First-principles data

hexagonal GaN, P-on-N substitution (PN), charge +1, spin 1/2, about C1 symmetry, nucleus: Ga with 3 N at 1.92 to 1.93 Å and 1 P at 2.23 Å, 2.23 Å from the atom with the most spin
functional: DD-PBE0 on HSE06 geometries
quadrupole coupling eQVzz/h of ⁶⁹Ga: 10.7 MHz
net spin on the atom (in its Voronoi cell): 0.002 electrons